At the r2SCAN level, YSc2Ru (P4/mmm, #123) shows an E_f of -0.32 eV atom⁻¹.

According to HSE06, the O(P)–V(P) complex in GaP (remark: O_P–v_P(-2) can rearrange into a lower defect; O_P–v_P can rearrange into a lower defect; shallow levels aren't counted) has a minimum stable charge of -2 e.

According to r2SCAN with HSE06 band edges, Ga on Ti's site in baddeleyite-type TiO2 (P21/c) (in the growth that favours it most) has a midgap formation energy of 0.97 eV.

According to r2SCAN+rVV10 with HSE06 band edges, Ag(In) in AgInTeS (Cc, #9) (in the growth that favours it most) (remark: further charges may be stable) has a midgap formation energy of 1.12 eV.